Computed values

| crystal | space group | case | method | remark | result |
|---|---|---|---|---|---|
| B3-type AlN:Si with cation-site occupancies of 6.25% Si and 2.08% compensating vacancies | - | 0 GPa, Al44Si3N48 quasirandom supercell, single configuration | HSE06 on r2SCAN+rVV10 geometries | not checked against measurements | ΔE vs. wurtzite (B4) 56.0 meV per formula unit |
| amorphous In-Ga-Zn oxide (In:Ga:Zn = 4:1:1) | - | In atom (bonded to 6 O at 2.10 to 2.26 Å), defect-free, quenched sample 2 | r2SCAN with semicore states | such values missed their lab check, which had only other elements; a learned potential made the glass | ¹¹⁵In quadrupolar coupling constant C_Q 155 MHz |
| t-ZrO2:Mg (P42/nmc) with 3.12% Mg on the cation sublattice and 1.56% charge-compensating V_O on the O sublattice | - | epitaxial constraint: polar phase (111), biaxial strain -2%, orientation of lowest energy for this phase, 1 SQS, Zr31MgO63 | PBEsol | not checked against measurements | computed VBM–CBM gap (counting any defect levels) 4.0 eV |
| MIM capacitor with TiN(001) electrodes, amorphous HfO2 and amorphous SiO2 dielectrics and 1.7 added O per nm² | - | N atom (bonded to 6 Ti at 2.00 to 2.21 Å; bonded to the added Ti; in the electrode's outer plane against the amorphous HfO2) at Ti on Hf's site (2.1 Å into the amorphous HfO2 from the electrode's outer plane) in a stack | PBEsol ΔSCF on r2SCAN geometries | atoms' shifts narrowly missed their lab check; one small model of the interface; includes a wider rearrangement of the stack | N 1s core-level binding energy referenced to E_F and calibrated against one experimental peak 397.55 eV; shift in the nitrogen 1s binding energy from its average in the interior of the electrode in the structure without the defect 0.15 eV; N 1s initial-state shift with respect to the average binding energy in the electrode interior of the defect-free stack 0.10 eV; final-state shift ΔE_final(N 1s) from the defect-free electrode-interior average 0.05 eV |
| a-InGaZnO (In:Ga:Zn = 10:1:1) | - | O atom (bonded to 3 In and 1 Ga; 3.81 Å from the defect) at interstitial H (charge -1; as a hydroxyl; nearest metals Ga at 2.4 Å, In at 2.4 Å, Zn at 2.6 Å, In at 2.8 Å and In at 3.1 Å) | r²SCAN | such values missed their lab check; a learned potential made the glass; metals trap two of the electrons, and in HSE06 such forms are almost never as stable as charge +1; includes a lasting rearrangement of the glass | ¹⁷O NMR quadrupolar coupling parameter C_Q -2.16 MHz; quadrupolar asymmetry parameter η_Q 0.46 |
| one Rh atom on free-standing monolayer 1H-MoSe2 with one Mo vacancy | - | where it lands | r2SCAN+rVV10 | - | Bader charge on the Rh atom 0.19 e; local magnetic moment on the Rh atom from Hirshfeld partitioning 0.05 μB; net spin moment 3 μB; minimum Rh–Se distance 2.28 angstrom |
| gaseous InFI2 | - | name: fluorodiiodoindium | ωB97M-V//ωB97X-D3(BJ) | not checked against measurements | vertical ionization potential 10.02 eV; adiabatic IP 9.78 eV; adiabatic electron affinity 2.42 eV |
| gaseous TiHF | - | name: fluorohydridotitanium | ωB97M-V//ωB97X-D3(BJ) | - | Ti 3d character of the vertically ionized orbital 50 %; Ti 4s character of the vertically ionized orbital 42 %; ionized-orbital character not attributable to occupied free-atom shells (vertical ionization) 5 %; hole-orbital RMS radius (vertical ionisation) 1.5 angstrom |
| beta-Si3N4 | P63/m | P on N's site, charge +1, spin 1/2, on the N site with 3 Si at a mean 1.73 Å, about C3h symmetry, nucleus: P with 3 Si at 2.12 to 2.13 Å, part of the defect and with the most spin | PBEsol on HSE06 geometries | this charge is never the stable one; the isotropic part lacks core polarization; in a test radical the isotropic part was over 25% off the all-electron value | isotropic ³¹P hyperfine coupling constant 200 MHz; dipolar ³¹P hyperfine coupling T (A∥ = A_iso + 2T) 239 MHz |
| hydroxylated m-HfO2(001) at a bridging OH coverage of 7.6 nm⁻² | - | surface O atom (bonded to 2 Hf, and to Hf of the adsorbate; 0.6 Å below the adsorbate-free surface's top heavy atom; one of 2 alike) beside the adsorbed product of the step O-H* + Hf(NMe2)4 → O-Hf(NMe2)3* + HNMe2, areal coverage of 0.95 per square nanometer | r2SCAN on r2SCAN+rVV10 geometries | the product may have lower forms | O Bader charge (ground state) -1.32 e; O Bader charge (core-hole state, incl. hole charge) -0.80 e; spread of the O 1s initial-state shifts across like atoms (highest minus lowest) 0.29 eV |
| [NbOCl(OH)4]²⁻(aq) | - | S = 0 state in an octahedral environment | ωB97M-V/SMD//B3LYP-D4 with 12 explicit outer waters | a species often fell apart among outer waters | Σq_IAO(outer H2O) -0.51 e |
| alpha-Al2O3 | R-3c | O-C pair (O_i–C_Al), charge +2, spin 1/2, about C1 symmetry, nucleus: O with 1 O at 1.40 Å and 3 Al at 1.93 to 2.09 Å, 3.22 Å from the atom with the most spin | HSE06 | - | smallest-magnitude principal value of the ¹⁷O hyperfine tensor 1.24 MHz; oxygen-17 hyperfine interaction tensor eigenvalue with the middle absolute value 5.03 MHz; principal component of A(¹⁷O) with the largest absolute value -18.1 MHz; core-polarisation term of the isotropic ¹⁷O HFCC 3.98 MHz |
| SiCl4 on the bare p(2×2)-reconstructed Si(100) surface with buckled dimers | - | adsorbed without dissociation, 0.85/nm² | RPBE-D3//r2SCAN+rVV10 | the same calculation in r2SCAN+rVV10 missed its lab check; at best metastable, as a reacted form is lower in r2SCAN+rVV10 | energy of adsorption, negative when adsorption is favorable -0.39 eV |
| a-InGaZnO (In:Ga:Zn = 3:1:2) | - | O atom (bonded to 3 In at 2.05 to 2.13 Å), defect-free, melt-quenched sample 7 | r²SCAN | such values missed their lab check; a learned potential made the glass | ¹⁷O NMR quadrupolar coupling parameter C_Q 3.66 MHz; quadrupolar asymmetry parameter η_Q 0.40 |
| centrosymmetric orthorhombic HfO2 (space group Pbcn) with 3.12% of the cations replaced by Sn and 1.56% of the O sites left vacant without charge compensation | - | 0 GPa, Hf31SnO63 quasirandom supercell, single configuration | LDA | not checked against measurements | ΔE relative to the polar Pca2_1 phase 121.4 meV per formula unit |
| single gas-phase pair of neutral Ge and Ta atoms | - | lowest of the calculated electronic states | scalar-relativistic r2SCAN | - | gap from the lowest to the next electron configuration found with the atoms 1.6 Å apart 0.79 eV; gap from the lowest to the next electron configuration found with the atoms 1.8 Å apart 0.45 eV; gap from the lowest to the next electron configuration found with the atoms 2 Å apart 0.01 eV; gap from the lowest to the next electron configuration found with the atoms 2.2 Å apart 0.05 eV |
| quartz (SiO2) | P3221 | F-Al pair (F_O–Al_Si), charge -1, spin 1/2, about C1 symmetry, nucleus: O with 1 Si at 1.57 Å and 1 Al at 1.72 Å, 3.76 Å from the atom with the most spin | HSE06 | this charge is never the stable one | l = 1 component of the spin population in the atom's PAW sphere 0.006 electrons |
| reaction RuO2F2(g) + e⁻ → RuOF2⁻(g) + O(g) | - | - | PBE0-D3(BJ)//ωB97X-D3(BJ) | not checked against measurements | thermodynamic threshold (T = 0 K) 0.92 eV |
| clean Mo(110) | - | surface Mo atom (bonded to 10 Mo, and to Ru of the adsorbate; level with the adsorbate-free surface's top heavy atom; one of 2 alike) beside intact adsorbed RuCp2, areal coverage of 0.89 per square nanometer | r2SCAN+rVV10 | partly dissociated, with a bond stretched by over 18% | lower end of the Mo–Mo bond-length range 2.66 angstrom; d_max(Mo–Mo) 3.28 angstrom; Mo–Ru bond length to the adsorbate 2.43 angstrom |
| gaseous CuCp(CNMe) | - | name: (cyclopentadienyl)(methyl isocyanide)copper | ωB97M-V//ωB97X-D3(BJ) | the ion is at best metastable | weight of C-centered 2p orbitals in the relaxed anion's excess-electron orbital 66 %; weight of N-centered 2p orbitals in the relaxed anion's excess-electron orbital 11 %; weight of Cu-centered 3d orbitals in the relaxed anion's excess-electron orbital 5 %; proportion of the added electron's orbital lying outside the occupied shells of the free atoms at the optimized anion geometry 6 %; r.m.s. radius of the attached electron's orbital in the geometry-optimised anion 2.1 angstrom |
| (O2)_i in amorphous In–Ga–Zn–O (In:Ga:Zn = 2:1:3) | - | void-adjacent site average | DD-PBE0 | a learned potential made the glass; not checked against measurements, and a related check on crystals missed | defect correlation energy U_eff 0.15 eV |
| CH3CCH* → CH2CCH* + H* on the N-terminated ε-TaN(10-11) surface | - | - | optB88-vdW//rev-vdW-DF2 | the same calculation in rev-vdW-DF2 missed its lab check | forward barrier E_a,fwd, referenced to the adsorbed reactant 0.49 eV; E_a,app (from the gas-phase reactant) -3.00 eV |
| cubic SrTiO3 | - | Al incorporated on the Ti sublattice (Al_Ti), μ_i = μ_i(pure element) for every species | HSE06 | a hybrid suits this metal reservoir poorly; not checked against measurements | formation energy ΔE_f with the Fermi level at the center of the bandgap 2.08 eV; thermodynamically stable charge state at E_F = E_VBM + E_g/2 -1 e; formation energy at the VBM for charge state -1 3.75 eV |
| wurtzite GaN | - | F at an interstitial site (F_i), spin magnetic moments of 1 and 0 μB in charge states 0 and -1, respectively | r²SCAN | one charge is never the lowest (negative U); such energies were too low in their lab check | vertical emission energy for radiative capture of an electron by the defect in charge state 0 0.31 eV; vertical absorption energy for exciting a valence band electron to the defect at charge 0 2.05 eV |
| non-crystalline InGaZnO4 | - | Zn atom (bonded to 4 O; 2.67 Å from the defect) at interstitial H (charge -1; as a hydroxyl; nearest metals Zn at 2.6 Å, Zn at 2.7 Å, In at 2.7 Å, In at 2.9 Å and Zn at 3.4 Å) | HSE06 on r2SCAN geometries | such values missed their lab check; a learned potential made the glass; it may ionize in a larger cell; metals trap two of the electrons, and in HSE06 such forms are almost never as stable as charge +1 | C_Q(⁶⁷Zn) -18.8 MHz |
| gaseous SnH2Br⁺ | - | singlet, cation of: bromodihydridotin | ωB97X-D3(BJ) | - | energy of zero-point vibrations 0.381 eV |
| amorphous Si2N2O with 1.7 NH2, 3.4 OH and 3.4 NH per nm² | - | reaction aniline → NHPh* + H* (by N-H scission, opening one of the surface's Si-N bonds), 1.18 nm² cell | r2SCAN+rVV10 | this method missed its lab check on barriers; its edge-sharing tetrahedra may be unusually reactive; one patch of a glass that a learned potential made; the slab has a lower form | E_a from the adsorbed state 1.71 eV; transition-state level, with the zero of energy at the separated reactants 0.87 eV |
| Ge DB with Ge_2O backbonding near the SiO2/Ge(001) interface | - | 0.6 Å into the Ge from interface 1, total charge +1, reaction: Ge-H + H in a bond of the channel → bare Ge + H2 | r2SCAN + harmonic transition-state theory | one path at one site in one model; an end point may not be fully relaxed; only H's modes are counted, with one too many at the saddle; no tunnelling; not checked against measurements | forward H/D kinetic isotope effect at 125 °C 2.0; forward H/D kinetic isotope effect at 400 °C 1.4 |
| a-InGaZnO (In:Ga:Zn = 3:1:1) | - | O atom (bonded to 4 In; 3.18 Å from the defect) at an O vacancy (charge 0; the missing O was bonded to 3 In; nearest metals In at 1.7 Å, In at 1.8 Å, In at 2.2 Å, In at 3.2 Å and Ga at 3.6 Å) | r²SCAN | such values missed their lab check; a learned potential made the glass | ¹⁷O NMR quadrupolar coupling parameter C_Q 1.75 MHz; quadrupolar asymmetry parameter η_Q 0.16 |
| 4H-SiC | - | As incorporated on the Si sublattice (As_Si), 4H polytype, quasicubic silicon site, +1 charge state, without phonon-electron scattering, orientational average | HSE06 (partly with r2SCAN force constants) + T-matrix and Boltzmann transport | the same calculation in r2SCAN missed its lab check on dopants that give free carriers; the defect's scattering is probably a little low | κ_L at 300 K with 1 × 10¹⁷ defects/cm³ 471 W/m·K; lattice thermal conductivity at 300 K for a defect concentration of 1 × 10¹⁸ cm⁻³ 462 W/m·K; κ_lat(300 K) at a defect concentration of 1×10¹⁹ cm⁻³ 403 W/m·K; κ_latt(300 K) at a defect concentration of 1×10²⁰ cm⁻³ 243 W/m·K; 300 K lattice thermal conductivity at a defect density of 1E21 cm-3 104 W/m·K |
| CH3C(C)CH2 adsorbed on the W (110) facet | - | - | RPBE//rev-vdW-DF2 | the same calculation in rev-vdW-DF2 missed its lab check | ΔE_form (ref. CH4(g) and H2(g)) 3.46 eV |
| COH(ads) → CO(ads) + H(ads) on the Rh(111) surface | - | - | r2SCAN+rVV10//rev-vdW-DF2 | not checked against measurements; the slab's lower magnetic state isn't used | reaction energy for separately adsorbed reactants and products -0.77 eV |